First-principles data

Task: estimate the HSE06 result for As on Ga's site in beta-Ga2O3 (C2/m) (octahedral Ga site, neutral).
Answer: d_As–O (2 nearest O) 1.90 Å, As–O bond-stretching force constant (2 nearest O neighbours) 6.9 eV/Å², interatomic distance r(As–O) to the 3rd closest O atom 1.98 Å, spring constant for stretching between arsenic and the 3rd closest oxygen atom 2.7 eV/Å², As–O distance (4th nearest O atom) 2.25 Å and As–O stretching force constant for the 4th nearest O atom -0.6 eV/Å²

Task: estimate the HSE06 result for a substitutional As impurity at the Ga site (As_{Ga}) in indium gallium zinc oxide (R3m) (ordered cell, neutral defect).
Answer: As–O distance (5th nearest O atom) 2.28 Å and As–O stretching force constant for the 5th nearest O atom 0.6 eV/Å²

Q: What does PBEsol give for a substitutional As impurity at the Hf site (As_{Hf}) in monoclinic hafnium oxide (P21/c) (charge state -1)?
A: The As–O distance (4th nearest O atom) is 2.49 Å, the As–O stretching force constant for the 4th nearest O atom is -1.5 eV/Å², the As–O distance (5th nearest O atom) is 2.49 Å, the As–O stretching force constant for the 5th nearest O atom is -0.9 eV/Å², the As–O distance (6th nearest O atom) is 2.49 Å and the As–O stretching force constant for the 6th nearest O atom is -1.2 eV/Å².